compound & theory & remark & forward activation barrier from the adsorbed reactant [eV] & saddle-point energy with respect to the gaseous reactant [eV] \\
\hline
BH$_{3}$* dissociation to BH$_{2}$* + H* at the (110) surface of tungsten & optB88-vdW//rev-vdW-DF2 & the same calculation in rev-vdW-DF2 missed its lab check & 0.41 & -2.54 \\